Calculated properties

B2MnOs in P-6m2 / r²SCAN / mean atomic volume: 9.9 Å3/atom
SrIr2O5 in P42/mnm / r²SCAN (remark: the magnetic order is undecided) / maximum local moment m_max: 0.36 Bohr magnetons / spontaneous magnetization: 0.19 T / magnitude of the spin polarization at the Fermi level: 15 % / E(lowest non-FM order) − E(FM): 2 meV per magnetic atom
I6InNiTl in P312 / r²SCAN+U / E_f: -0.51 eV/atom
AuBaSe3Y in Cmcm / an optimally tuned hybrid (PBE-based, with a spin-orbit correction) / calculated lowest direct band gap minus fundamental band gap from the optimally tuned hybrid: 0.26 eV
Pd3Ge2O5 in P2/c / r²SCAN / calculated energy band gap: 0.00 eV
AlCrV(01-12) surface in P-3m1 / r²SCAN / surface energy γ: 2.14 J/m²
FO4PSn2 in P2_1/c / r²SCAN+rVV10 / mean atomic volume: 16.6 Å3/atom
NaO6Sr2Tc in P2_1/c / r²SCAN / clamped-ion permittivity ε∞ computed with the r2SCAN functional: 4.51